Simulation summary

- tetragonal (P42/nmc) ZrO2 with Fe on 18.8% of the cation sites and compensating vacancies on 4.69% of the O sites, stress-free, one quasi-random Zr26Fe6O61 cell: r2SCAN (remark: the same calculation in r2SCAN+rVV10 missed its lab check; the tetragonal cell is distorted, and is tetragonal only on average; an electronic state is unsure) total energy relative to the ferroelectric orthorhombic phase (Pca21) -31.1 meV per formula unit